DFT results

CrTiN2 (space group No. 44) by PBE -> formation energy -1.04 eV per atom